Formula	System	Functional	Remark	Log10 of the desorption rate constant in s⁻¹ (200 °C)	Log10 of the desorption rate constant in s⁻¹ (300 °C)	Log10 of the desorption rate constant in s⁻¹ (400 °C)
CH2CO adsorbed on Si-terminated IrSi(011) (axes b < a < c)	-	detailed balance with unit sticking on RPBE//rev-vdW-DF2	the same calculation in rev-vdW-DF2 missed its lab check on binding energies	6.2	8.3	9.8
cyclo[CH2CH2CH2CHCH] adsorbed on Ni/Si-terminated NiSi(010) (axes b < a < c)	-	detailed balance with unit sticking on RPBE//rev-vdW-DF2	the same calculation in rev-vdW-DF2 missed its lab check on binding energies	10.0	11.4	12.4
MoOBr2/Mo(321) adsorption system	-	detailed balance with unit sticking on RPBE//rev-vdW-DF2	the same calculation in rev-vdW-DF2 missed its lab check on binding energies; a pose with a barely broken bond is lower; some starts fell apart, so it may be short-lived	-28.7	-20.4	-14.6
CH3NH2 adsorbed on Si-terminated ZrSi2(021) (axes c < a < b)	-	detailed balance with unit sticking on rev-vdW-DF2	this method missed its lab check on binding energies	6.3	8.0	9.3
adsorbed HF on silicon-terminated MoSi2(10-11) (hexagonal polymorph)	-	detailed balance with unit sticking on r2SCAN+rVV10//rev-vdW-DF2	the same calculation in rev-vdW-DF2 missed its lab check on binding energies	11.3	11.7	11.9
Ru(hfac)2(CO)2 adsorbed on Ru(0001)	hfac: hexafluoroacetylacetonate	detailed balance with unit sticking on r2SCAN+rVV10//rev-vdW-DF2	the same calculation in rev-vdW-DF2 missed its lab check on binding energies	-27.0	-18.6	-12.7
Al(CH3CH(CH2)CH3)2(CH3) adsorbed on Al-terminated Al3Ti(110)	-	detailed balance with unit sticking on rev-vdW-DF2	this method missed its lab check on binding energies; some starts fell apart, so it may be short-lived	8.8	10.6	11.8
CH4 on Ni-terminated δ-Ni2Si(100), indexed with b < a < c	-	detailed balance with unit sticking on optB88-vdW//rev-vdW-DF2	the same calculation in rev-vdW-DF2 missed its lab check on binding energies	11.2	11.5	11.7
AlClI2 on Al/Rh-terminated RhAl(110)	-	detailed balance with unit sticking on rev-vdW-DF2	this method missed its lab check on binding energies; a pose with a barely broken bond is lower; some starts fell apart, so it may be short-lived	-9.4	-4.9	-1.7
Ir(MeCp)(chd) adsorbed on Ir(211)	chd: 1,3-cyclohexadiene	detailed balance with unit sticking on rev-vdW-DF2	this method missed its lab check on binding energies; some starts fell apart, so it may be short-lived	-33.0	-23.8	-17.4
W(110) with adsorbed cyclo-CH2CH2CH2CH2CH2	-	detailed balance with unit sticking on r2SCAN+rVV10//rev-vdW-DF2	the same calculation in rev-vdW-DF2 missed its lab check on binding energies	8.8	10.0	10.8
atomic bromine adsorbed on tetragonal WSi2(112) with Si termination	-	detailed balance with unit sticking on RPBE//rev-vdW-DF2	the same calculation in rev-vdW-DF2 missed its lab check on binding energies	-16.8	-11.5	-7.7
Al(CH3CH(CH2)CH3)2(iPr-amd) adsorbed on Al-terminated θ-CuAl2(001)	iPr-amd: N,N'-diisopropylacetamidinate	detailed balance with unit sticking on optB88-vdW//rev-vdW-DF2	the same calculation in rev-vdW-DF2 missed its lab check on binding energies	5.2	7.6	9.2
CH3 on Al/Co-terminated CoAl(110)	-	detailed balance with unit sticking on optB88-vdW//rev-vdW-DF2	the same calculation in rev-vdW-DF2 missed its lab check on binding energies	-5.8	-1.9	0.8
Al(N(CH3)2)2(N,N'-dimethylacetamidinate) adsorbed on Al3Sc(111) with mixed Al–Sc termination	Me-amd: N,N'-dimethylacetamidinate	detailed balance with unit sticking on optB88-vdW//rev-vdW-DF2	the same calculation in rev-vdW-DF2 missed its lab check on binding energies	1.4	4.8	7.2
Co(CO)4/Co(0001) adsorption system	-	detailed balance with unit sticking on RPBE//rev-vdW-DF2	the same calculation in rev-vdW-DF2 missed its lab check on binding energies; a ligand is bound by another atom than usual	8.4	10.4	11.8
SiCl2F2 on Co/Si-terminated CoSi(100)	-	detailed balance with unit sticking on rev-vdW-DF2	this method missed its lab check on binding energies; an adsorbed state has a lower form, perhaps behind a barrier	11.6	12.3	12.8
CH3F* on the Mo/N-terminated β-Mo2N(001) surface	-	detailed balance with unit sticking on rev-vdW-DF2	this method missed its lab check on binding energies	10.5	11.2	11.7
NO adsorbed on Si-terminated C54-TiSi2(111)	-	detailed balance with unit sticking on optB88-vdW//rev-vdW-DF2	the same calculation in rev-vdW-DF2 missed its lab check on binding energies	-10.9	-6.0	-2.6
Al(CH3)Cl2 adsorbed on Rh(111)	-	detailed balance with unit sticking on RPBE//rev-vdW-DF2	the same calculation in rev-vdW-DF2 missed its lab check on binding energies	8.8	10.2	11.1
MoF6 surface species on a Mo3Si(110) slab with silicon termination	-	detailed balance with unit sticking on rev-vdW-DF2	this method missed its lab check on binding energies	-5.2	-1.6	0.8
CO2 on Al/Ir-terminated IrAl(110)	-	detailed balance with unit sticking on r2SCAN+rVV10//rev-vdW-DF2	the same calculation in rev-vdW-DF2 missed its lab check on binding energies	9.9	11.1	11.9
SiH3OC(CH3)(CHC(CH3)(O)) on CoSi2(111), Si termination	-	detailed balance with unit sticking on rev-vdW-DF2	this method missed its lab check on binding energies; a lower, chelated state may have been missed	7.2	9.2	10.6
C2H4 on N/Ti-terminated TiN(100)	-	detailed balance with unit sticking on r2SCAN+rVV10//rev-vdW-DF2	the same calculation in rev-vdW-DF2 missed its lab check on binding energies	10.3	11.1	11.6
NH3 adsorbed on N-terminated ε-TaN(10-11)	-	detailed balance with unit sticking on optB88-vdW//rev-vdW-DF2	the same calculation in rev-vdW-DF2 missed its lab check on binding energies	-1.6	1.3	3.4
Al(CH3)Cl2 adsorbed on Al-terminated γ-TiAl(110)	-	detailed balance with unit sticking on RPBE//rev-vdW-DF2	the same calculation in rev-vdW-DF2 missed its lab check on binding energies	7.7	9.3	10.4
Al(CH3CH(CH2)CH3)2(acac) adsorbed on Al/Ni-terminated NiAl(110)	acac: acetylacetonate	detailed balance with unit sticking on optB88-vdW//rev-vdW-DF2	the same calculation in rev-vdW-DF2 missed its lab check on binding energies	7.5	9.9	11.6
HCN surface species on a NbSi2(10-12) slab with silicon termination	-	detailed balance with unit sticking on RPBE//rev-vdW-DF2	the same calculation in rev-vdW-DF2 missed its lab check on binding energies	3.6	6.0	7.7
SiClF3 adsorbed on Si-terminated NiSi2(111)	-	detailed balance with unit sticking on rev-vdW-DF2	this method missed its lab check on binding energies	13.5	13.7	13.9
SiF2 adsorption on Ru/Si-terminated CsCl-type RuSi(110)	-	detailed balance with unit sticking on optB88-vdW//rev-vdW-DF2	the same calculation in rev-vdW-DF2 missed its lab check on binding energies	-6.3	-2.3	0.4